Computed values

[DFT-r2SCAN] MgSn4Se5 (space group R-3m), +1% biaxial strain in the (0001) plane, other dimensions held (remark: without LO-TO splitting): top zone-centre optical mode = 226 cm⁻¹
[PET-OMAD-S (machine-learned potential)] Li2Al (space group C2/m) (remark: without LO-TO splitting): top zone-centre optical mode = 469 cm⁻¹
[PET-OMAD-S (machine-learned potential)] BeCuGaSe3 (space group Cm) (remark: without LO-TO splitting): top zone-centre optical mode = 513 cm⁻¹
[DFT-PBEsol] ordered GaP0.625Sb0.375 (space group Pm) (remark: without LO-TO splitting): top zone-centre optical mode = 365 cm⁻¹
[rVV10] HfS3 (space group P21/m), uniaxial strain ∥ [010]: +3% (remark: without LO-TO splitting): top zone-centre optical mode = 493 cm⁻¹; vs lab value: unstrained HfS3 (ZrSe3 type, P21/m): highest zone-centre phonon 525 cm⁻¹ (Bu mode, S-S pair stretch, infrared transmission)
[DFT-r2SCAN] LaLuCu2O2Se2 (space group P4mm), -1% biaxial strain in the (100) plane (remark: without LO-TO splitting): top zone-centre optical mode = 499 cm⁻¹
[DFT-r2SCAN] Ge2Zn3O5 (space group Cm) (remark: without LO-TO splitting): top zone-centre optical mode = 673 cm⁻¹
[PET-MAD-S 1.6 (machine-learned potential)] ordered RbNaSe0.5Te0.5 (space group P4mm) (remark: without LO-TO splitting): top zone-centre optical mode = 194 cm⁻¹
[DFT-r2SCAN] Ti2Ru2C3 (space group C2/m) (remark: without LO-TO splitting): top zone-centre optical mode = 708 cm⁻¹
[DFT-PBEsol] Cr2Fe (space group P-3m1), external pressure of 2.5 GPa (remark: without LO-TO splitting): top zone-centre optical mode = 298 cm⁻¹
[N12] Zr2RuAl3 (space group R-3m) (remark: without LO-TO splitting): top zone-centre optical mode = 456 cm⁻¹
[MACE-MPA-0+D3(BJ) (machine-learned potential)] La2LuAlO6 (space group P21/c) (remark: without LO-TO splitting): top zone-centre optical mode = 671 cm⁻¹